Simulation summary

crystal  space group  system  functional  remark  result
m-O2Zr  -  zirconium self-interstitial, net magnetization 0 μB (q = 0), 1 μB (q = -1), metastable geometry for q = 0  HISS  a lower electronic state was found; from an extrapolated curve; such values missed their lab check  reorganization energy in charge state -1, from the optimized geometry of charge state 0 0.85 eV
bare α-quartz SiO2(0001), closed by siloxane bridges  -  gain peak (mostly the umbrella of CH3 bonded to Si) in the infrared difference spectrum (after less before, reacting groups only, field normal to the surface, 20 cm-1 line width) of the step SiMe3(NMe2) → SiMe3* + NMe2*, 1.4 nm² cell  r2SCAN+rVV10  such values missed their lab check in r2SCAN+rVV10; the product may have lower forms  vibrational frequency in the harmonic approximation 1272 1/cm
Si2Cl6 on CO-precovered (8.1 nm⁻²) Si-terminated tetragonal MoSi2(112)  -  simulation cell of 1.24 nm² in the surface plane  r2SCAN+rVV10//rev-vdW-DF2  the same calculation in rev-vdW-DF2 missed its lab check on clean surfaces; the surface itself rearranges; the layer rearranges into a lower form than its reference; an adsorbed state may be short-lived; the layer has a lower arrangement that the search missed; may include a further rebuilding of the surface  adsorption energy (negative values indicate binding) -0.56 eV; ΔE_ads relative to the clean surface (positive = weaker adsorption) 0.04 eV
AlOs  Pm-3m  unsupported nanowire of diameter 0.48 nm with its axis along [100], made, 4 atoms/cell, cell formula Al2Os2  PBEsol on rescaled r2SCAN geometries  not checked against measurements  energy per atom relative to the bulk crystal at 0 K 2.217 eV per atom; excess energy per unit nominal surface area at 0 K 3.16 J m⁻²
adsorbed HCOO on Ir(111) with preadsorbed CO at 3.9 per nm²  -  simulation cell of 1.03 nm² in the surface plane  rev-vdW-DF2  -  shortest O-Ir distance (adsorbate O, surface Ir) 2.11 Å; oxygen–carbon bond length in the adsorbate 1.27 Å; carbon–hydrogen bond length in the adsorbate 1.10 Å
β-N4Si3  -  complex formed by a hydrogen interstitial defect and a silicon-on-nitrogen antisite, at the N site with 3 Si neighbors (average distance 1.74 Å), spin moment 0 μB in the 0 charge state and 1 μB in the -1 charge state  DD-r2SCAN + one-dimensional multiphonon theory with HSE06 coupling  one charge is never the lowest (negative U); one vibration describes it poorly; other routes probably dominate; such values missed their lab check badly, and real capture can be far faster  direct multiphonon electron capture cross-section at 300 K, charge state 0 6.9e-17 cm²
clean Si(001)-(2×1) capped with a single atomic layer of P  -  neutral Bi atom on Si's site, 2.36 nm² slab cell  HSE06-D3(BJ)//r2SCAN+rVV10  r2SCAN+rVV10 missed its lab check; includes a rearrangement of the surface; its electronic state is in doubt  E_seg, 9th → 3rd layer, under a dimer row (negative if favorable) 0.31 eV
Ga2O3 with an amorphous structure  -  Ga atom (bonded to 4 O; 3.12 Å from the defect) at an O vacancy (charge +2; the missing O was bonded to 3 Ga; nearest metals Ga at 2.1 Å, Ga at 2.2 Å, Ga at 3.0 Å, Ga at 3.1 Å and Ga at 3.3 Å)  r2SCAN  not checked against measurements; a learned potential made the glass; without the cell's charged background, about 0.2 eV higher per unit of positive charge; with the core hole its sign may differ  Ga 1s binding energy shift in the initial-state approximation, relative to the Ga mean in the pristine film 0.42 eV; initial-state Ga 1s core-level binding energy shift relative to the same atom in the defect-free structure 0.43 eV